* CoH(PF3)4/N2O thermal ALD process for Co on Co(0001), doses: 10 Pa for 2 s then 100 Pa for 10 s, with 5 s purges: a mean-field microkinetic model on optB88-vdW//rev-vdW-DF2 (worse than guessing on published processes) (remark: this model missed its lab check; no growth of Co, with solid Co3O4 favoured; that may be false, as this functional puts deposition too far uphill; the precursor alone deposits more if its residues can form a compound; not yet steady) net Co gain per ALD cycle at a substrate temperature of 300 °C 0.00 atoms/nm²
* thermal AB-cycle ALD of CoSi2 (A = Co2(CO)8, B = Si2H6) on Co/Si-terminated CoSi2(110), doses: 10 Pa for 2 s then 100 Pa for 10 s, with 5 s purges: a mean-field microkinetic model on rev-vdW-DF2 (worse than guessing on published processes) (remark: this model missed its lab check; growth from the precursor alone may be false; the model has no sink for the precursor's carbon, so any that stays limits growth; self-limited growth, with solid C favoured; the amount may depend on the film's assumed reach) net Co gain per ALD cycle at a substrate temperature of 100 °C 28 atoms/nm², net Si gain per ALD cycle at a substrate temperature of 100 °C 56 atoms/nm²